DFT results

crystal; case; theory; remark; result
amorphous indium gallium oxide with an atomic In:Ga ratio of 2:1; "O atom (bonded to 2 In and 1 Ga; 3.02 Å from the defect) at interstitial H (charge +1; as a hydroxyl; nearest metals Ga at 2.6 Å, In at 2.7 Å, In at 2.8 Å, In at 2.8 Å and Ga at 3.1 Å)"; DFT-r2SCAN; "such values missed their lab check; a learned potential made the glass"; "¹⁷O C_Q 3.09 MHz; quadrupolar asymmetry parameter η_Q 0.35"
amorphous In-Ga-Zn oxide (In:Ga:Zn = 2:1:3); O atom (bonded to 1 Ga and 2 Zn at 1.79 to 1.94 Å), defect-free, quenched sample 4; r2SCAN with semicore states; "such values missed their lab check; a learned potential made the glass"; ¹⁷O C_Q 4.58 MHz
amorphous 4:1:1 indium-gallium-zinc oxide; "O atom (bonded to 1 In, 1 Ga and 2 Zn; 3.35 Å from the defect) at interstitial H (charge -1; as H on metal; nearest metals Zn at 1.8 Å, In at 1.8 Å, Zn at 3.2 Å, Ga at 3.4 Å and Ga at 3.7 Å)"; LAK on r2SCAN geometries; "such values missed their lab check; a learned potential made the glass; usually not the lowest form at this charge; includes a lasting rearrangement of the glass"; ¹⁷O C_Q -3.52 MHz
amorphous 5:1:3 indium-gallium-zinc oxide; "O atom (bonded to 3 In and 1 Zn; 2.94 Å from the defect) at an O vacancy (charge +2; the missing O was bonded to 3 In and 1 Zn; nearest metals Zn at 2.2 Å, In at 2.4 Å, In at 2.5 Å, In at 2.6 Å and In at 3.0 Å)"; DFT-r2SCAN; "such values missed their lab check; a learned potential made the glass; the sign means little, as η is near 1"; "¹⁷O C_Q 1.78 MHz; quadrupolar asymmetry parameter η_Q 0.97"